Computed values

Q: What does HSE06 give for GdIn12Al3F24 (Fmmm)?
A: The calculated bandgap is 3.50 eV.

Task: estimate the GW (G0W0@r2SCAN) result for beryllium aluminum oxide (Fd-3m) (start: r²SCAN).
Answer: calculated bandgap 10.24 eV
In the lab, BeAl2O4 (chrysoberyl, Pnma) shows a band gap of 9.0 eV (single crystal).

Task: estimate the r2SCAN+rVV10 result for patrónite (vanadium tetrasulphide).
Answer: calculated bandgap 1.37 eV
In the lab, it shows a band gap of 1.0 eV (approximate).

Task: estimate the HSE06 result for BaCa3Cu4N4 (P-42m).
Answer: calculated bandgap 0.90 eV